DFT results

RPBE on rescaled r2SCAN geometries predicts that a free-standing (111) slab, 1.86 nm thick, of Cu (copper) (Fm3̄m, No. 225) (9-atomic-layer slab, ordered H adsorption on the top side at a coverage of 9 × 10¹⁴ atoms/cm², conduction along [101̄] at 300 K) (remark: not checked against measurements) has a ballistic conductance per width of 18.7 G₀/nm, a ballistic conductance per cross-sectional area of 0.757 ×10¹⁵ S/m², a ratio to the bulk's ballistic conductance per area of 0.677, a ratio to the bulk's conductivity (at the same constant relaxation time) of 0.507 and a ratio to the clean film's ballistic conductance (along the same crystal direction) of 0.671.
RPBE//rev-vdW-DF2 predicts that the surface reaction Si₃H₈_ads + Cl_ads → SiH₃SiH₂SiH₂_ads + HCl_ads on Si-terminated tetragonal WSi₂(112) (remark: not checked against measurements) has a reaction energy (each species adsorbed separately) of 0.60 eV.
r2SCAN-D4//ωB97X-D3(BJ) predicts that the gas-phase dissociative ionization e⁻ + ZnMe(iPr) → Zn(iPr)⁺ + CH3 + 2 e⁻ (remark: not checked against measurements) has a thermochemical threshold energy at 0 K of 9.60 eV.
transition-state theory on ωB97M-V//r2SCAN+rVV10 predicts that the reaction SnH4(g) + H* → SnH3* + H2(g) (exchange with a surface group; the molecule's Sn atom gives one of its own H atoms to the leaving group, and takes the surface's) at a surface Si atom on hydrogen-terminated Si(001)-2×1 surface (A = 2.36 nm² per surface cell) (remark: not checked against measurements) has a log10 of the rate constant of crossing the barrier in s⁻¹ (from the adsorbed state, 800 °C) of 3.6.
HSE06 ΔSCF on r2SCAN+rVV10 geometries predicts that a C atom (in C2H6Al; bonded to 3 H and Al) of reacted AlMe2Cl (split into C2H6Al (on Al and O) and Cl (on Al)) on bare amorphous Al2O3 (coverage 0.90 per nm²) (remark: its lab check passed, but had no case like this; one small patch, and a learned potential made the glass; other products may be lower) has a core-level C 1s binding energy (from the vacuum level of the adsorbate-free surface, calibrated to one measured line) of 289.63 eV.
r2SCAN+rVV10 predicts that a C atom (in a molecule with no bond to the surface; bonded to H and 2 C; one of 4 alike) of intact adsorbed benzotriazole on amorphous SiO₂ surface with Si-CH₃ species at an areal density of 4.1 nm⁻² (adsorbate coverage of 0.69 per nm²) (remark: one small patch, and a learned potential made the glass) has a bond length C-H of 1.08 Å, a shortest bond length C-C of 1.38 Å, a longest bond length C-C of 1.41 Å and a height above the adsorbate-free surface's top heavy atom of -0.8 Å.
HISS predicts that a Si dangling bond (backed by three Si, a centre of the Pb family) near the interface of Si₄O₅N₂ on (001) silicon (0.9 Å into the Si from interface 1, total charge 0, reaction: Si• + H2 → Si-H + H) (remark: one path at one site in one model; the released atom ends up bonded, not free; the reactants have a lower arrangement; the same calculation in HSE06 missed its lab check) has a forward barrier of 0.36 eV and a reaction energy (final less initial state) of -0.07 eV.
harmonic transition-state theory on rev-vdW-DF2 gives the bond scission of adsorbed RuOF₄ that gives RuOF₃* and F* on ruthenium (0001) (remark: this method missed its lab check on barriers) a log10 of the forward rate constant in s⁻¹ (200 °C) of 10.8, a log10 of the forward rate constant in s⁻¹ (300 °C) of 11.2, a log10 of the forward rate constant in s⁻¹ (400 °C) of 11.5, a log10 of the backward rate constant in s⁻¹ (300 °C, per site at unit coverages) of 6.6 and a log10 of the reaction probability per collision from the gas (300 °C) of 0.0.
RPBE//rev-vdW-DF2 gives CH₂C adsorbed on the N/Ti-terminated TiN(100) surface (remark: the same calculation in rev-vdW-DF2 missed its lab check) a formation energy (against CH4(g) and H2(g)) of 3.97 eV.
LAK on r2SCAN geometries predicts that an O atom (bonded to 3 Ga; 3.87 Å from the defect) at interstitial H (charge +1; as a hydroxyl; nearest metals Ga at 2.4 Å, Ga at 2.7 Å, In at 2.7 Å, Zn at 2.8 Å and Ga at 2.9 Å) in amorphous In-Ga-Zn oxide (In:Ga:Zn = 2:3:1) (remark: such values missed their lab check; a learned potential made the glass) has a quadrupole coupling C_Q of ¹⁷O of 4.63 MHz.
r2SCAN meta-GGA gives a Zn atom (bonded to 4 O; to 5 O without the defect; 2.57 Å from the defect) at an O vacancy (charge 0; the missing O was bonded to 2 In and 2 Zn; nearest metals Zn at 1.7 Å, In at 1.9 Å, In at 2.1 Å, Zn at 2.6 Å and Zn at 3.2 Å) in melt-quenched amorphous InGaZnO₄ (quench rate 270 K/ps) (remark: not checked against measurements; a learned potential made the glass; with the core hole its sign may differ) an initial-state Zn 1s binding-energy shift (relative to its element's mean in the defect-free film) of -0.19 eV and an initial-state Zn 1s binding-energy shift (relative to the same atom without the defect) of 0.29 eV.
DD-PBE0 + transition-state theory with r2SCAN prefactors gives an O vacancy in amorphous In-Ga-Zn oxide (In:Ga:Zn = 1:1:2) (162-atom sample no. 3) (remark: a learned potential made the glass; not checked against measurements) an activation energy of the defect's diffusivity (charge +2, 100 to 400 °C) of 1.61 eV and a log10 of the diffusivity's Arrhenius prefactor in cm²/s (charge +2, 100 to 400 °C) of 0.4.
r2SCAN meta-GGA predicts that an In atom (neighbours O at 2.06, 2.10, 2.12, 2.27 and 2.42 Å; nearest metal In at 3.24 Å; 2.0 Å from the defect) at an O vacancy (charge +1; the missing O was bonded to 3 In; nearest metals In at 1.9 Å, In at 2.0 Å, In at 2.1 Å, In at 3.5 Å and In at 3.8 Å) in a-InZnO (In:Zn = 5:1) (remark: not checked against measurements; a learned potential made the glass; it may ionize in a larger cell; this method's Ga and In couplings were 30 to 70% too small in two measured radicals; the isotropic part lacks core polarization; this form is never the stable one in HSE06) has an isotropic ¹¹⁵In hyperfine coupling of 945 MHz, a principal ¹¹⁵In hyperfine value (smallest in size) of 913 MHz, a principal ¹¹⁵In hyperfine value (middle in size) of 918 MHz and a principal ¹¹⁵In hyperfine value (largest in size) of 1003 MHz.
ωB97M-V//ωB97X-D3(BJ) gives gaseous AsO2I (name: iododioxoarsenic) a O 2p share of the extra electron's orbital in the relaxed anion of 39 %, a I 5p share of the extra electron's orbital in the relaxed anion of 25 %, a As 4s share of the extra electron's orbital in the relaxed anion of 17 %, a As 4p share of the extra electron's orbital in the relaxed anion of 14 %, a share of the extra electron's orbital in the relaxed anion that lies outside the free atoms' occupied shells of 5 % and a root-mean-square radius of the extra electron's orbital in the relaxed anion of 2.1 Å.
r2SCAN meta-GGA gives In on Si's site at the C core of the basal 90° Shockley partial in SiC (P63mc) (4H polytype, Burgers vector 1/3⟨1-100⟩, line along ⟨11-20⟩, glide plane (0001), core structure: glide set, with the double-period reconstruction, one defect per 12.3 Å of line) a distance from In to its nearest atom (in the bulk, charge -1) of 2.12 Å and a Löwdin charge of In (in the bulk, charge -1) of 0.66 e.
scalar-relativistic MP2 gives an isolated pair of neutral B and Pb atoms (lowest electronic state found, head-on collision, by centre-of-mass energy) (remark: not checked against measurements; lacks spin-orbit coupling, which matters here) a distance of closest approach (at 1 eV) of 1.657 Å, a distance of closest approach (at 3 eV) of 1.557 Å, a distance of closest approach (at 10 eV) of 1.372 Å, a distance of closest approach (at 30 eV) of 1.143 Å and a distance of closest approach (at 100 eV) of 0.874 Å.
scalar-relativistic Hartree-Fock gives the fluorine–rhenium neutral-atom pair in isolation (lowest-energy state found, zero impact parameter, as a function of c.m. collision energy) (remark: not checked against measurements) a distance of closest approach (at 300 eV) of 0.698 Å, a distance of closest approach (at 1000 eV) of 0.498 Å and a distance of closest approach (at 3000 eV) of 0.3398 Å.
ωB97M-V//ωB97X-D3(BJ) gives the gas-phase dissociative electron attachment e⁻ + Al(OiPr)3 → Al(OiPr)2⁻ + OiPr (remark: not checked against measurements) a thermochemical threshold energy at 0 K of 3.42 eV.
transition-state theory on optB88-vdW//r2SCAN+rVV10 (no better than guessing on published processes) predicts that the initial uptake of MoO2Cl2 after the inhibitor 3-hexyne (100 Pa; a full layer wherever it stays) on clean C54 TiSi₂(001) versus amorphous HfO₂ with 6.7 OH groups per nm² (p_precursor = 10 Pa) (remark: r2SCAN+rVV10 missed its lab check on sticking probabilities; first steps on ideal surfaces, not a film's selectivity; one patch of a glass that a learned potential made; the slab has a lower form; this approach missed its lab check on selectivity; uptake on TiSi2(001) may be too high) has a log10 of the uptake rate on TiSi2(001) over that on HfO2 (250 °C) of 0.0 and a log10 of the uptake rate on TiSi2(001) over that on HfO2 (400 °C) of 0.0.
RPBE//rev-vdW-DF2 predicts that SiOC(CH₃)(CHC(CH₃)(O))* → acac* + Si* on the Rh(211) surface (acac: acetylacetonate) (remark: not checked against measurements) has a reaction energy (each species adsorbed separately) of 0.14 eV.
one-shot HSE06 on r2SCAN+rVV10 orbitals and geometries predicts that a free-standing (010) film of 5 cation layers cut from monoclinic (P21/c) Hf0.5Zr0.5O2 (Hf and Zr in alternate planes, bare) (remark: not checked against measurements; it may have no barrier to the lower form; only metastable; the k-mesh can miss a band edge) has an electron affinity (from the bulk band edge, face with the higher vacuum level) of 3.44 eV and an electron affinity (from the bulk band edge, face with the lower vacuum level) of 3.26 eV.
detailed balance with unit sticking on rev-vdW-DF2 gives MoF₆ adsorbate on the silicon-terminated (112) face of tetragonal-phase MoSi₂ (remark: this method missed its lab check on binding energies) a log10 of the desorption rate constant in s⁻¹ (200 °C) of -10.7, a log10 of the desorption rate constant in s⁻¹ (300 °C) of -6.3 and a log10 of the desorption rate constant in s⁻¹ (400 °C) of -3.2.
harmonic transition-state theory on optB88-vdW//rev-vdW-DF2 gives the reaction ScCp2Cl* + AlCl2* → ScCp2* + AlCl3* on Al/Sc-terminated Al3Sc(111) (remark: the same calculation in rev-vdW-DF2 missed its lab check on barriers) a log10 of the forward rate constant in s⁻¹ (200 °C, per site at unit coverages) of 8.2, a log10 of the forward rate constant in s⁻¹ (300 °C, per site at unit coverages) of 8.9, a log10 of the forward rate constant in s⁻¹ (400 °C, per site at unit coverages) of 9.5 and a log10 of the backward rate constant in s⁻¹ (300 °C, per site at unit coverages) of 11.7.
r2SCAN-D4//ωB97X-D3(BJ) gives the fragmentation of an isolated CF₃OH molecule into CF₃⁻ and OH upon electron attachment (parent molecule: trifluoromethanol) (remark: not checked against measurements) a thermochemical threshold energy at 0 K of 3.11 eV.
HISS predicts that the H interstitial near the interface between HfO₂/SiO₂ and Si₀.₇₅Ge₀.₂₅(001) strained to Si (interface 4: Si₀.₇₅Ge₀.₂₅(001)/SiO₂, lower Si₀.₇₅Ge₀.₂₅ face, 0.4 Å into Si₀.₇₅Ge₀.₂₅, coordination: 2 Si (q = +1), 1 Si (q = -1)) (remark: one site in one model; one charge is only metastable; its depth differs with its charge; the same calculation in HSE06 missed its lab check) has a transition level above valence band of Si0.75Ge0.25 (0/-1) of -0.65 eV.
optB88-vdW//r2SCAN+rVV10 predicts that the reaction PH2(tBu) → C4H10P* + H* (by P-H scission, with the H going to the surface's N or O, opening one of the surface's Si-N bonds; PH2(tBu) = (tert-butyl)phosphine) on amorphous Si₂N₂O (1.7 NH₂/nm², 3.4 OH/nm², 3.4 NH/nm²) (A = 1.18 nm² per cell) (remark: not checked against measurements; its edge-sharing tetrahedra may be unusually reactive; one patch of a glass that a learned potential made; the slab has a lower form) has a reaction energy (from the separated reactants to the adsorbed products, with the surface annealed) of -0.50 eV.
r2SCAN meta-GGA predicts that an interstitial O2 molecule in amorphous In-Ga-Zn oxide (In:Ga:Zn = 10:1:1) (mean over sites beside voids) (remark: a learned potential made the glass; not checked against measurements, and a related check on crystals missed) has a transition level below conduction band (0/-2) of 0.18 eV, a transition level below conduction band (0/-1) of 0.27 eV and a transition level below conduction band (-1/-2) of 0.15 eV.
RPBE ΔSCF on r2SCAN+rVV10 geometries predicts that a Mo atom (in ClMo; bonded to Cl, and to 4 Mo of the surface) of reacted MoCl5 (split into ClMo (on Mo) and 4 × Cl (on Mo)) on pristine Mo(110) (adsorbate coverage of 0.89 per nm²) (remark: its lab check passed, but had no case like this; other products may be lower; less sure for a transition metal in a compound) has a core-level Mo 3d5/2 binding energy (from the Fermi level, calibrated to one measured line) of 227.34 eV and a core-level Mo 3d5/2 binding-energy shift (relative to the substrate's own line) of -0.55 eV.
PBE0-D3(BJ)//ωB97X-D3(BJ) predicts that dissociative electron attachment to gas-phase InO(OH) forming OH⁻ and InO (remark: not checked against measurements) has a thermochemical threshold energy at 0 K of 1.26 eV.
r2SCAN+rVV10 gives B-doped α-PbO₂-type TiO₂ (2 B_Ti + 1 V_O per 8 f.u.) (most stable arrangement identified, cell fully relaxed at 0 GPa) (remark: this method missed its lab check; the rutile cell is probably only metastable; the α-PbO2-type cell is probably only metastable; the α-PbO2-type cell is partly reconstructed; these methods wrongly put other TiO2 phases below rutile; the α-PbO2-type cell's phonons weren't tested) an energy relative to the rutile phase of -54.2 meV per formula unit.
HSE06 hybrid DFT predicts that the Vac(O)–Hᵢ center in monoclinic zirconia (charge -2, spin 1/2, on the O site with 4 Zr at a mean 2.21 Å, about C1 symmetry, nucleus: Zr with 1 H at 1.98 Å and 6 O at 2.12 to 2.31 Å, 3.28 Å from the atom with the most spin) (remark: hardly checked against measurements for such a metal; much of the isotropic part may be the PAW potential's error; the isotropic part is numerically unsure by about 3 MHz; the orbital term is left out, and may be large; the isotropic part lacks core polarization) has a principal ⁹¹Zr hyperfine value (smallest in size) of -2.87 MHz, a principal ⁹¹Zr hyperfine value (middle in size) of 8.80 MHz and a principal ⁹¹Zr hyperfine value (largest in size) of 18.7 MHz.
TASK gives an H atom in an interstitial position near the boundary between nitrided SiO₂ and 4H-SiC polar faces (in a-SiO₂ at a distance of 3.5 Å from interface 1, where the 4H-SiC (0001) Si face meets nitrided SiO₂, attached to 1 C when q = +1 and 1 Si when q = -1) (remark: one site in one model; its depth differs with its charge; the same calculation in HSE06 missed its lab check) an effective correlation energy U (charge 0) of -3.40 eV.